Calculated properties

compound & case & theory & remark & C_Q (e²qQ/h) of ⁷¹Ga [MHz] \\
\hline
reduced-density amorphous InGaZnO4 (ρ = 5.24 g cm⁻³) & Ga atom (bonded to 4 O; 2.77 Å from the defect) at an O vacancy holding one H (charge -1; as H on metal; the missing O was bonded to 2 Ga and 1 Zn; nearest metals Ga at 1.8 Å, Zn at 2.0 Å, Ga at 2.8 Å, Zn at 3.1 Å and Zn at 3.6 Å) & HSE06 on r²SCAN geometries & such values missed their lab check; a learned potential made the glass; it may ionize in a larger cell; metals trap two of the electrons, and in HSE06 such forms are almost never as stable as charge +1 & 32.0 \\